DFT results

Task: estimate the r2SCAN on rescaled PBEsol geometries result for a freestanding nanowire (growth direction [110], diameter 1.74 nm) of AlCo [Pm$\bar{3}$m, #221] (wire stoichiometry Al$_{42}$Co$_{42}$, 84 atoms in the 1D unit cell, temperature 300 K, axial current flow) (remark: not checked against measurements).
Answer: conductance in the ballistic limit (Fermi energy shifted by -0.2 eV) 12.7 G₀, conductance in the ballistic limit (Fermi energy shifted by -0.1 eV) 12.2 G₀, conductance in the ballistic limit (Fermi energy shifted by +0.1 eV) 10.4 G₀ and conductance in the ballistic limit (Fermi energy shifted by +0.2 eV) 10.1 G₀

Q: What does RPBE on rescaled r2SCAN geometries give for a freestanding nanowire (growth direction [100], diameter 0.61 nm) of RhSi [Pnma, #62] (wire stoichiometry Rh$_6$Si$_6$, 12 atoms in the 1D unit cell, temperature 300 K, axial current flow) (remark: not checked against measurements; functionals differ widely on its moments)?
A: The conductance in the ballistic limit (Fermi energy shifted by -0.2 eV) is 2.54 G₀, the conductance in the ballistic limit (Fermi energy shifted by -0.1 eV) is 1.53 G₀, the conductance in the ballistic limit (Fermi energy shifted by +0.1 eV) is 2.04 G₀ and the conductance in the ballistic limit (Fermi energy shifted by +0.2 eV) is 2.21 G₀.

Q: What does PBEsol on rescaled r2SCAN geometries give for a free-standing 0.99 nm diameter [10-10] nanowire of Cu2Al3 [P-3m1] (38 atoms per repeat, as Al22Cu16, 300 K, current along the wire) (remark: not checked against measurements; run without spin, though it may be magnetic)?
A: The Sharvin conductance is 5.40 G₀, the Sharvin conductance per unit cross section G$_{Sh}$/A is 0.539 ×10¹⁵ S/m², the area-normalized ballistic conductance relative to bulk is 0.911 and the σ/σ$_{bulk}$ in the constant relaxation time approximation with τ = τ$_{bulk}$ is 0.281.

Q: What does RPBE on rescaled r2SCAN geometries give for a freestanding nanowire (growth direction [100], diameter 1.47 nm) of Si$_2$Ti [Cmcm, #63] (wire stoichiometry Ti$_{14}$Si$_{28}$, 42 atoms in the 1D unit cell, temperature 300 K, axial current flow) (remark: not checked against measurements; functionals differ widely on its moments; its moments gain little, and may vanish with more k-points)?
A: The conductance in the ballistic limit (Fermi energy shifted by -0.2 eV) is 7.40 G₀, the conductance in the ballistic limit (Fermi energy shifted by -0.1 eV) is 6.98 G₀, the conductance in the ballistic limit (Fermi energy shifted by +0.1 eV) is 5.81 G₀ and the conductance in the ballistic limit (Fermi energy shifted by +0.2 eV) is 5.86 G₀.

Task: estimate the DFT (r2SCAN) result for a freestanding nanowire (growth direction [100], diameter 0.62 nm) of Al$_3$Hf [I4/mmm, #139] (D0_22, 7-atom repeat unit (Al$_5$Hf$_2$), T = 300 K, axial transport) (remark: not checked against measurements; magnetic here, unlike the bulk, perhaps spuriously; another spin state competes).
Answer: Sharvin conductance 1.59 G₀, Sharvin conductance per unit cross section G$_{Sh}$/A 0.407 ×10¹⁵ S/m², area-normalized ballistic conductance relative to bulk 0.780, σ/σ$_{bulk}$ in the constant relaxation time approximation with τ = τ$_{bulk}$ 0.593 and ratio of majority-spin to total ballistic conductance 68 %

Task: estimate the PBEsol + non-self-consistent spin-orbit coupling on rescaled r2SCAN geometries result for a freestanding nanowire (growth direction [110], diameter 1.05 nm) of Al$_2$Pt [Fm$\bar{3}$m, #225] (wire stoichiometry Al$_{14}$Pt$_7$, 21 atoms in the 1D unit cell, temperature 300 K, axial current flow) (remark: not checked against measurements; partly reconstructed from the ideal cut).
Answer: conductance in the ballistic limit (Fermi energy shifted by -0.2 eV) 6.16 G₀, conductance in the ballistic limit (Fermi energy shifted by -0.1 eV) 6.00 G₀, conductance in the ballistic limit (Fermi energy shifted by +0.1 eV) 5.41 G₀ and conductance in the ballistic limit (Fermi energy shifted by +0.2 eV) 4.75 G₀

Q: What does DFT (r2SCAN) give for a freestanding nanowire (growth direction [10$\bar{1}$0], diameter 0.82 nm) of Si$_2$Ta [P6$_2$22, #180] (wire stoichiometry Ta$_{10}$Si$_{20}$, 30 atoms in the 1D unit cell, temperature 300 K, axial current flow) (remark: not checked against measurements)?
A: The Sharvin conductance is 2.63 G₀, the Sharvin conductance per unit cross section G$_{Sh}$/A is 0.390 ×10¹⁵ S/m², the area-normalized ballistic conductance relative to bulk is 1.10 and the σ/σ$_{bulk}$ in the constant relaxation time approximation with τ = τ$_{bulk}$ is 0.925.

Q: What does DFT (r2SCAN) give for a freestanding nanowire (growth direction [110], diameter 0.6 nm) of HfN [Fm$\bar{3}$m, #225] (wire stoichiometry Hf$_4$N$_4$, 8 atoms in the 1D unit cell, temperature 300 K, axial current flow) (remark: not checked against measurements; magnetic here, unlike the bulk, perhaps spuriously; another spin state competes)?
A: The Sharvin conductance is 1.04 G₀, the Sharvin conductance per unit cross section G$_{Sh}$/A is 0.280 ×10¹⁵ S/m², the area-normalized ballistic conductance relative to bulk is 0.243, the σ/σ$_{bulk}$ in the constant relaxation time approximation with τ = τ$_{bulk}$ is 0.123 and the ratio of majority-spin to total ballistic conductance is 52 %.

Task: estimate the RPBE on rescaled r2SCAN geometries result for a free-standing 1.52 nm diameter [100] nanowire of OsSi [Pm-3m] (42 atoms per repeat, as Os21Si21, 300 K, current along the wire) (remark: not checked against measurements).
Answer: Sharvin conductance 14.6 G₀, Sharvin conductance per unit cross section G$_{Sh}$/A 0.610 ×10¹⁵ S/m², area-normalized ballistic conductance relative to bulk 1.34 and σ/σ$_{bulk}$ in the constant relaxation time approximation with τ = τ$_{bulk}$ 0.579

Q: What does DFT (r2SCAN) give for a free-standing 0.76 nm diameter [2-1-10] nanowire of Pd2Al3 [P-3m1] (12 atoms per repeat, as Al7Pd5, 300 K, current along the wire) (remark: not checked against measurements; partly reconstructed from the ideal cut)?
A: The Sharvin conductance is 3.36 G₀, the Sharvin conductance per unit cross section G$_{Sh}$/A is 0.575 ×10¹⁵ S/m², the area-normalized ballistic conductance relative to bulk is 1.07 and the σ/σ$_{bulk}$ in the constant relaxation time approximation with τ = τ$_{bulk}$ is 0.696.

Task: estimate the PBEsol + non-self-consistent spin-orbit coupling on rescaled r2SCAN geometries result for a freestanding nanowire (growth direction [2$\bar{1}$$\bar{1}$0], diameter 1.18 nm) of Al$_3$Pt$_2$ [P$\bar{3}$m1, #164] (wire stoichiometry Al$_{17}$Pt$_{12}$, 29 atoms in the 1D unit cell, temperature 300 K, axial current flow) (remark: not checked against measurements; partly reconstructed from the ideal cut).
Answer: Sharvin conductance 5.30 G₀, Sharvin conductance per unit cross section G$_{Sh}$/A 0.375 ×10¹⁵ S/m², area-normalized ballistic conductance relative to bulk 0.785 and σ/σ$_{bulk}$ in the constant relaxation time approximation with τ = τ$_{bulk}$ 0.391

Task: estimate the DFT (r2SCAN) result for a freestanding nanowire (growth direction [110], diameter 1.16 nm) of Al$_2$Au [Fm$\bar{3}$m, #225] (wire stoichiometry Al$_{16}$Au$_9$, 25 atoms in the 1D unit cell, temperature 300 K, axial current flow) (remark: not checked against measurements).
Answer: conductance in the ballistic limit (Fermi energy shifted by -0.2 eV) 8.65 G₀, conductance in the ballistic limit (Fermi energy shifted by -0.1 eV) 8.96 G₀, conductance in the ballistic limit (Fermi energy shifted by +0.1 eV) 8.96 G₀ and conductance in the ballistic limit (Fermi energy shifted by +0.2 eV) 8.32 G₀

Q: What does DFT (r2SCAN) give for a freestanding nanowire (growth direction [001], diameter 0.43 nm) of Al$_3$Ti [I4/mmm, #139] (D0_22, 8-atom repeat unit (Al$_6$Ti$_2$), T = 300 K, axial transport) (remark: not checked against measurements; partly reconstructed from the ideal cut; magnetic here, unlike the bulk, perhaps spuriously; another spin state competes)?
A: The conductance in the ballistic limit (Fermi energy shifted by -0.2 eV) is 2.11 G₀, the conductance in the ballistic limit (Fermi energy shifted by -0.1 eV) is 2.00 G₀, the conductance in the ballistic limit (Fermi energy shifted by +0.1 eV) is 1.99 G₀ and the conductance in the ballistic limit (Fermi energy shifted by +0.2 eV) is 1.79 G₀.

Task: estimate the RPBE on rescaled r2SCAN geometries result for a free-standing 0.44 nm diameter [0001] nanowire of Ti [P63/mmc] (4 atoms per repeat, 300 K, current along the wire) (remark: not checked against measurements; a lower magnetic state may have been missed; another spin state competes).
Answer: conductance in the ballistic limit (Fermi energy shifted by -0.2 eV) 2.71 G₀, conductance in the ballistic limit (Fermi energy shifted by -0.1 eV) 1.30 G₀, conductance in the ballistic limit (Fermi energy shifted by +0.1 eV) 1.36 G₀ and conductance in the ballistic limit (Fermi energy shifted by +0.2 eV) 0.758 G₀

Q: What does PBEsol + non-self-consistent spin-orbit coupling on rescaled r2SCAN geometries give for a freestanding nanowire (growth direction [001], diameter 0.77 nm) of Pt$_2$Si [I4/mmm, #139] (wire stoichiometry Pt$_{12}$Si$_6$, 18 atoms in the 1D unit cell, temperature 300 K, axial current flow) (remark: not checked against measurements; run without spin, though it may be magnetic)?
A: The Sharvin conductance is 1.91 G₀, the Sharvin conductance per unit cross section G$_{Sh}$/A is 0.320 ×10¹⁵ S/m², the area-normalized ballistic conductance relative to bulk is 0.344 and the σ/σ$_{bulk}$ in the constant relaxation time approximation with τ = τ$_{bulk}$ is 0.0635.

Q: What does DFT (r2SCAN) give for a freestanding nanowire (growth direction [110], diameter 0.55 nm) of NW$_2$ [I4$_1$/amd, #141] (wire stoichiometry W$_8$N$_4$, 12 atoms in the 1D unit cell, temperature 300 K, axial current flow) (remark: not checked against measurements; partly reconstructed from the ideal cut; magnetic here, unlike the bulk, perhaps spuriously; functionals differ widely on its moments; its moments gain little, and may vanish with more k-points; gapped, so only thermal carriers conduct and the value is very unsure)?
A: The Sharvin conductance is 0.0909 G₀, the Sharvin conductance per unit cross section G$_{Sh}$/A is 0.0295 ×10¹⁵ S/m², the area-normalized ballistic conductance relative to bulk is 0.0340 and the σ/σ$_{bulk}$ in the constant relaxation time approximation with τ = τ$_{bulk}$ is 0.0053.

Q: What does PBEsol on rescaled r2SCAN geometries give for a freestanding nanowire (growth direction [110], diameter 0.56 nm) of Al$_3$Zr [I4/mmm, #139] (D0_23, 8-atom axial repeat (Al$_6$Zr$_2$), T = 300 K, axial transport) (remark: not checked against measurements; partly reconstructed from the ideal cut)?
A: The conductance in the ballistic limit (Fermi energy shifted by -0.2 eV) is 3.52 G₀, the conductance in the ballistic limit (Fermi energy shifted by -0.1 eV) is 2.73 G₀, the conductance in the ballistic limit (Fermi energy shifted by +0.1 eV) is 2.98 G₀ and the conductance in the ballistic limit (Fermi energy shifted by +0.2 eV) is 3.00 G₀.

Q: What does PBEsol on rescaled r2SCAN geometries give for a free-standing 1.52 nm diameter [100] nanowire of ScAl [Pm-3m] (32 atoms per repeat, as Al16Sc16, 300 K, current along the wire) (remark: not checked against measurements)?
A: The conductance in the ballistic limit (Fermi energy shifted by -0.2 eV) is 8.65 G₀, the conductance in the ballistic limit (Fermi energy shifted by -0.1 eV) is 10.4 G₀, the conductance in the ballistic limit (Fermi energy shifted by +0.1 eV) is 9.45 G₀ and the conductance in the ballistic limit (Fermi energy shifted by +0.2 eV) is 10.3 G₀.

Task: estimate the PBEsol on rescaled r2SCAN geometries result for a freestanding nanowire (growth direction [110], diameter 1.09 nm) of Al$_3$Ru$_2$ [I4/mmm, #139] (wire stoichiometry Al$_{18}$Ru$_{12}$, 30 atoms in the 1D unit cell, temperature 300 K, axial current flow) (remark: not checked against measurements; functionals differ widely on its moments; its moments gain little, and may vanish with more k-points).
Answer: Sharvin conductance 5.06 G₀, Sharvin conductance per unit cross section G$_{Sh}$/A 0.422 ×10¹⁵ S/m², area-normalized ballistic conductance relative to bulk 0.815 and σ/σ$_{bulk}$ in the constant relaxation time approximation with τ = τ$_{bulk}$ 0.380

Q: What does PBEsol on rescaled r2SCAN geometries give for a freestanding nanowire (growth direction [10$\bar{1}$0], diameter 1.66 nm) of MoP [P$\bar{6}$m2, #187] (wire stoichiometry Mo$_{42}$P$_{42}$, 84 atoms in the 1D unit cell, temperature 300 K, axial current flow) (remark: not checked against measurements; functionals differ widely on its moments)?
A: The Sharvin conductance is 5.49 G₀, the Sharvin conductance per unit cross section G$_{Sh}$/A is 0.200 ×10¹⁵ S/m², the area-normalized ballistic conductance relative to bulk is 0.322 and the σ/σ$_{bulk}$ in the constant relaxation time approximation with τ = τ$_{bulk}$ is 0.0545.

Task: estimate the DFT (r2SCAN) result for a freestanding nanowire (growth direction [001], diameter 0.58 nm) of Ru$_2$Si [Pnma, #62] (wire stoichiometry Ru$_{10}$Si$_5$, 15 atoms in the 1D unit cell, temperature 300 K, axial current flow) (remark: not checked against measurements; partly reconstructed from the ideal cut; magnetic here, unlike the bulk, perhaps spuriously; functionals differ widely on its moments).
Answer: conductance in the ballistic limit (Fermi energy shifted by -0.2 eV) 1.64 G₀, conductance in the ballistic limit (Fermi energy shifted by -0.1 eV) 0.559 G₀, conductance in the ballistic limit (Fermi energy shifted by +0.1 eV) 0.536 G₀ and conductance in the ballistic limit (Fermi energy shifted by +0.2 eV) 0.796 G₀

Task: estimate the DFT (r2SCAN) result for a freestanding nanowire (growth direction [110], diameter 0.84 nm) of SiTa$_2$ [I4/mcm, #140] (wire stoichiometry Ta$_{20}$Si$_{10}$, 30 atoms in the 1D unit cell, temperature 300 K, axial current flow) (remark: not checked against measurements; partly reconstructed from the ideal cut; magnetic here, unlike the bulk, perhaps spuriously; very sensitive to the Fermi level; another spin state competes).
Answer: Sharvin conductance 1.11 G₀, Sharvin conductance per unit cross section G$_{Sh}$/A 0.155 ×10¹⁵ S/m², area-normalized ballistic conductance relative to bulk 0.380, σ/σ$_{bulk}$ in the constant relaxation time approximation with τ = τ$_{bulk}$ 0.181 and ratio of majority-spin to total ballistic conductance 21 %

Task: estimate the RPBE on rescaled r2SCAN geometries result for a freestanding nanowire (growth direction [2$\bar{1}$$\bar{1}$0], diameter 1.08 nm) of Al$_3$Ni$_2$ [P$\bar{3}$m1, #164] (wire stoichiometry Al$_{16}$Ni$_{11}$, 27 atoms in the 1D unit cell, temperature 300 K, axial current flow) (remark: not checked against measurements).
Answer: conductance in the ballistic limit (Fermi energy shifted by -0.2 eV) 7.08 G₀, conductance in the ballistic limit (Fermi energy shifted by -0.1 eV) 5.76 G₀, conductance in the ballistic limit (Fermi energy shifted by +0.1 eV) 6.19 G₀ and conductance in the ballistic limit (Fermi energy shifted by +0.2 eV) 5.96 G₀

Q: What does RPBE on rescaled r2SCAN geometries give for a freestanding nanowire (growth direction [010], diameter 0.6 nm) of AlCu$_3$ [Pmmn, #59] (with a the shorter of a and b, 12 atoms per period, composition Al$_3$Cu$_9$, 300 K, current flowing along the wire) (remark: not checked against measurements; partly reconstructed from the ideal cut)?
A: The conductance in the ballistic limit (Fermi energy shifted by -0.2 eV) is 3.42 G₀, the conductance in the ballistic limit (Fermi energy shifted by -0.1 eV) is 4.08 G₀, the conductance in the ballistic limit (Fermi energy shifted by +0.1 eV) is 4.25 G₀ and the conductance in the ballistic limit (Fermi energy shifted by +0.2 eV) is 5.63 G₀.